First-principles data

amorphous In-Ga-Zn oxide (In:Ga:Zn = 1:2:1), Ga atom (bonded to 5 O; 2.47 Å from the defect) at interstitial H (charge -1; as a hydroxyl; nearest metals Ga at 2.5 Å, Ga at 2.6 Å, Ga at 2.6 Å, Ga at 2.6 Å and In at 2.6 Å); r2SCAN meta-GGA (remark: such values missed their lab check; a learned potential made the glass; metals trap two of the electrons, and in HSE06 such forms are almost never as stable as charge +1); ⁷¹Ga quadrupolar coupling constant C_Q: -20.7 MHz; EFG asymmetry parameter η: 0.41
tetragonal (P42/nmc) phase of Hf0.5Zr0.5O2 doped with Mg on 3.12% of cation sites, with 1.56% of the O sites vacant for charge compensation, in-plane lattice fixed to the polar phase's (001) plane at -3% biaxial strain, most stable orientation of this phase, one Zr16Hf15MgO63 special quasirandom structure; r2SCAN+rVV10; effective coordination of Mg atoms: 5.1; average bond length of Mg: 2.082 angstrom; effective coordination of Hf atoms: 6.6; average bond length of Hf: 2.120 angstrom; effective coordination of Zr atoms: 6.7; average bond length of Zr: 2.138 angstrom